zinc-blende CoO (space group F-43m)
functional: r2SCAN
ρ: 5.44 g/cm3
experimental value: CoO (rock salt, Fm-3m): density = 6.394 g/cm³ (295 K, X-ray density)

Fe2MgO9P2 (space group Pnma)
functional: r²SCAN+U
maximum local magnetic moment: 4.00 Bohr magnetons
volume magnetization μ0M: 0.00 T
E(lowest non-FM order) − E(FM): -87 meV per magnetic atom

La2O7Pt2 (111) surface (space group Fd-3m)
functional: r2SCAN
remark: may be polar
surface energy: 1.31 J/m2

Rh2Sr2Zn (space group Immm)
functional: r2SCAN
modulus of rigidity: 26 GPa
Young's modulus E: 70 GPa

Sc4TiN5 (space group I4/mmm)
functional: r2SCAN
modulus of rigidity: 177 GPa
Young's modulus E: 422 GPa

Ba8O22V7 (001) surface (space group C2/m)
functional: r²SCAN+U
Ead of H2O on a metal(loid) cation: -0.88 eV
Ead of NH3 on a metal(loid) cation: -0.60 eV
adsorption energy difference (H2O minus NH3) at a metal or metalloid cation site: -0.28 eV

Cu11In9 (space group P2/m), (20-1) surface
functional: r2SCAN
surface energy: 1.01 J/m2

Ag3Ge4La12LiS28 (10-10) surface (space group P3)
functional: r2SCAN
surface energy: 0.65 J/m2

N3YZr2 (space group I4/mmm)
functional: r²SCAN+rVV10
total magnetic moment per atom: 0.00 μ_B/atom

BiCd2SbO6 (space group P21)
functional: r2SCAN
cell volume per atom: 13.3 Å^3/atom

Al3Ge3La (space group P6_3/mmc)
functional: r2SCAN
total magnetic moment per atom: 0.00 μ_B/atom

GeS5Sc5 (space group C2/m), neutral point defect V_S
functional: r2SCAN
vacancy-induced change in total magnetic moment: 0.00 Bohr magnetons